Within DFT-HSE06, Cs2AgAuI3Cl3 [#42] (remark: doubtful: it includes the strain energy of another functional's geometry) is found to have an energy of mixing from Cs2Au2I3Cl3 and Cs2Ag2I3Cl3 in the Fmm2 structure of -23.34 meV/atom.
VSn3O8 (vanadium tin oxide) [#71] was studied in CHGNet 0.3.0 (machine-learned potential), where its bulk modulus equals 153 GPa.
Within DFT-PBEsol, YNbO4 (yttrium niobium oxide) [#13] is found to have a static dielectric constant of 17.1.
Mg3SbAs [#12] was studied in PET-MAD-S 1.6 (machine-learned potential), where its elastic Debye temperature equals 265.5 K.
The (10-10) surface of CoNi2Si6 [P-3m1] (13.1 Å film) was studied in DFT-r2SCAN (remark: doubtful: it includes the strain energy of another functional's geometry), where its surface energy equals 1.77 J/m².
Within DFT-r2SCAN, a (101)-oriented intermetallic RhPb2 surface [#140] (8.9 Å thick film) (remark: doubtful: it includes the strain energy of another functional's geometry) is found to have a surface energy of 0.60 J/m².
Within PET-OMat-S (machine-learned potential), a (11-20)-oriented InAlAsSb surface [#160] (8.7 Å thick film) is found to have a surface energy of 0.34 J/m².
Within DFT-PBEsol, P2TaNbO8 [#71] is found to have a formation energy of -2.09 eV per atom.
MgZn2Te3 (magnesium zinc telluride) [#156] was studied in DFT-r2SCAN, where its lattice constant a equals 4.394 Å, its lattice constant c equals 10.84 Å, its density equals 4.929 g/cm³, its mean distance to the nearest neighbour equals 2.669 Å and its shortest distance between two atoms equals 2.644 Å.
Within DFT-PBEsol, Cs2Ga2Br3Cl3 [Fmm2] is found to have a formation energy of -1.41 eV per atom.
Within MACE-MPA-0 (machine-learned potential), a (100)-oriented intermetallic Ru3Ga surface [#139] (7.4 Å thick film) is found to have a surface energy of 2.07 J/m².
Within DFT-PBEsol, Zn substituting for Al in Sc2AlN3 [P-3m1] (1 in 4) is found to have a lattice constant a of 3.099 Å, a lattice constant c of 7.478 Å, a mean distance from the doped site to its 6 nearest neighbours of 2.191 Å and a change in volume per atom of 1.282 %.
Within PBE0@PBE, the (11-20) surface of BaCaF4 (barium calcium fluoride) [#166] (6.2 Å thick film) is found to have a theoretical smallest direct gap of 7.945 eV.
Pb substituting for Sb in hexagonal Ge2Sb2Te5 [P-3m1] (7.14% Pb) was studied in rVV10, where its theoretical widest gap near the Fermi level equals 0.335 eV and its theoretical gap between filled and empty levels equals 0.000 eV. When undoped Ge2Sb2Te5 (hexagonal, P-3m1) is measured, the optical gap is 0.5 eV.
Sc6InGa2N9 [P-31m] was studied in PET-OMat-S+D3(BJ) (machine-learned potential), where its shear modulus (Hill average) equals 112.3 GPa, its Young's modulus (Hill average) equals 284.5 GPa, its highest zone-centre vibration of the computed cell equals 652.7 cm⁻¹, its energy of mixing from Sc2GaN3 and Sc2InN3 in the P-3m1 structure equals 10.95 meV/atom, its Poisson's ratio (Hill average) equals 0.266 and its longitudinal speed of sound in a polycrystal equals 8.056 km/s.
A neutral selenium-on-sulfur antisite (site 2 of 3) in Zr2S3Se [#156] (24-atom simulation cell) was studied in DFT-r2SCAN, where its density of states within about 0.4 eV of the Fermi level equals 0.126 states/eV per atom.
Zn3CdSn2O8 (zinc cadmium tin oxide) [#6] was studied in DFT-PBEsol (remark: doubtful: the cell and its end members may not have kept one structure), where its energy of mixing from Cd2SnO4 and Zn2SnO4 in the Pbam structure equals 38.04 meV/atom.
Within DFT-r2SCAN, the (100) surface of MoIrCuAl6 [I4mm] (8.0 Å film) is found to have a theoretical band gap of 0.00 eV.
Within DFT-PBEsol, a neutral molybdenum-on-tungsten antisite in WMoSi4 (tungsten molybdenum silicide) [#67] (36-atom simulation cell) is found to have a density of states within about 0.4 eV of the Fermi level of 0.118 states/eV per atom.
Within DFT-PBEsol, In2GaP2As [#156] is found to have a volume of 24.5 Å³ per atom.
Within MACE-MPA-0 (machine-learned potential), intermetallic RuRh [#166] is found to have a volume of 14.1 Å³ per atom.
a (010)-oriented intermetallic CuAl3 surface [#12] (7.0 Å thick film) was studied in DFT-PBEsol (remark: doubtful: the k-mesh, or the interpolation on it, may be too coarse), where its density of states within about 0.2 eV of the Fermi level equals 0.406 states/eV per atom.
Within DFT-PBEsol, Zr4Co4Bi3Sb (zirconium cobalt bismuth antimonide) [#215] is found to have a mean electron effective mass of 1.61 electron masses.
Within DFT-PBE, a (110)-oriented tetragonal AgGaS2 surface (5.9 Å thick film) (remark: doubtful: it includes the strain energy of another functional's geometry) is found to have a surface energy of 0.36 J/m².